Calculated properties

Formula  Space group  Theory  Result
MgIn$_{14}$Bi  Amm2, orthorhombic  r2SCAN  energy above hull 53 meV/atom
YIn$_{7}$  Fm$\bar{3}$m, cubic  r2SCAN  energy above hull 52 meV/atom
HfTiZn2In  Amm2  r2SCAN  energy above hull 33 meV/atom
Ca$_{8}$N$_{5}$  F$\bar{4}$3m, cubic  r2SCAN  energy above hull 44 meV/atom; cohesive energy 4.02 eV/atom
PuAsOSe2  Pccm  r2SCAN  energy above hull 38 meV/atom
Y$_{4}$C$_{2}$Bi  Cmcm, orthorhombic  r2SCAN  energy above hull 4 meV/atom; cohesive energy 5.49 eV/atom; states at Fermi level 0.18 per eV per atom; unenhanced Sommerfeld coefficient 3.01 mJ/(mol K²); density 6.32 g/cm³; formation energy with spin-orbit coupling -0.624 eV/atom
NaMoO$_{2}$  P2/c, monoclinic  r2SCAN+U  energy above hull 0.0 meV/atom; density 5.35 g/cm³
PbBiO$_{2}$F  P3m1, trigonal  r2SCAN+rVV10  energy above hull 34 meV/atom
P$_{3}$Te$_{2}$O$_{12}$  R$\bar{3}$, rhombohedral  r2SCAN  energy above hull 57 meV/atom; cohesive energy 4.60 eV/atom; formation energy with spin-orbit coupling -1.725 eV/atom
V$_{3}$Mn$_{4}$Al  Pmmm, orthorhombic  r2SCAN  energy above hull 8 meV/atom
InSnP$_{14}$  Pnma, orthorhombic  r2SCAN  energy above hull 50 meV/atom
CeSm$_{4}$N$_{5}$  I4/m, tetragonal  r2SCAN  energy above hull 1 meV/atom